Calculated properties

Fr2NaYbI6 (space group Fm-3m) by r2SCAN+rVV10 -> volume per atom 44.2 Å^3/atom
RbAgCO3 (space group No. 73) by HSE -> calculated smallest valence-to-conduction band separation at the same k-point 3.87 eV, calculated electronic band gap Eg with SOC included 3.86 eV
Ni2AgAl3 (space group No. 123) by r²SCAN -> Ni–Al nearest-neighbor distance 2.46 Å, Ag–Al nearest-neighbor distance 2.82 Å
ScRhIn2 (space group No. 63) by r²SCAN -> unscreened intraband plasma energy 4.32 eV, lowest principal unscreened plasma frequency 4.04 eV, lowest bulk plasmon energy 12.40 eV, total solar absorptance of an opaque surface 44 %, luminous transmittance T_lum for a 10 nm thin film 19 %, hyperbolic spectral bandwidth Δ(ħω) 0.00 eV
BaYAu2Ge2 (space group No. 164) by r²SCAN -> plasma energy ħω_p 3.21 eV, vF,rms 3.94 ×10⁵ m/s, ρλ 21.5 ×10⁻¹⁶ Ω m², lowest free-carrier plasma energy 3.17 eV, ωp,max 3.30 eV, resistivity × MFP along the best axis 18.1 ×10⁻¹⁶ Ω m²
YScAgAu (space group No. 216) by r²SCAN -> imaginary part of the interband dielectric function at 0.5 eV 90, imaginary part of the interband dielectric function at 0.75 eV 36, imaginary part of the interband dielectric function at 1 eV 14, imaginary part of the interband dielectric function at 1.25 eV 8.8, imaginary part of the interband dielectric function at 1.5 eV 8.8, imaginary part of the interband dielectric function at 2 eV 6.6
BaPuO4 (space group No. 57) by r²SCAN -> electron effective mass along b 2.9 m₀, electron effective mass me* along the c direction 6.2 m₀
InSn2Bi (space group No. 123) by r2SCAN+rVV10 -> plasma energy ħω_p 9.39 eV, vF,rms 13.2 ×10⁵ m/s, ρλ 7.65 ×10⁻¹⁶ Ω m², lowest free-carrier plasma energy 9.35 eV, ωp,max 9.47 eV, resistivity × MFP along the best axis 7.65 ×10⁻¹⁶ Ω m²
Hf2CuBi3 (space group P-4m2) by r²SCAN -> shear elastic modulus 42.1 GPa, E 109 GPa, ν 0.29, calculated density 12.3 g/cm3, bulk modulus B 88.1 GPa, elastic anisotropy (universal index) 0.56
Cs2Cu2AuI6 (space group C2/m) by r2SCAN+rVV10 -> hull distance 64 meV atom⁻¹, energy of cohesion 2.75 eV atom⁻¹, calculated density 5.47 g/cm3, E_form (SOC) -0.698 eV atom⁻¹
Sr2YHfO6 (space group No. 14) by r²SCAN -> B0 129 GPa
Fe2Pt (space group No. 71) by r²SCAN -> magnetic moment per atom 2.15 μB/atom